Simulation summary

the reaction CH2C(C)CH2* → CH2C(C)CH* + H* on Ru(0001)
functional: optB88-vdW//rev-vdW-DF2
remark: the same calculation in rev-vdW-DF2 missed its lab check
ETS − EIS, with the adsorbed reactant as initial state: 0.74 eV

dissociation step *Mo(CO)(NO) → *Mo(CO) + *NO on the (111) facet of Mo
functional: RPBE//rev-vdW-DF2
remark: only an estimate, as no saddle converged
ETS − EIS, with the adsorbed reactant as initial state: 0.57 eV